| formula | system | method | interatomic distance R(Ir-O) for the bond cleaved during the reaction [Å] | Ir-O MBO (bond broken on reaction) | interatomic distance R(Al-H) for the bond cleaved during the reaction [Å] | Al-H MBO (bond broken on reaction) | Ir–H distance (bond formed in the reaction) [Å] | bond order (Mayer) of the Ir–H bond formed on going from reactants to products |
|---|---|---|---|---|---|---|---|---|
| transition state of the gas-phase ligand exchange Ir(acac)(CO)2 + AlH(CH3)2 → IrH(CO)2 + Al(acac)(CH3)2 | singlet path, step 1 of 2; acac: acetylacetonate | ωB97X-D3(BJ) | 2.15 | 0.59 | 1.71 | 0.72 | 1.89 | 0.20 |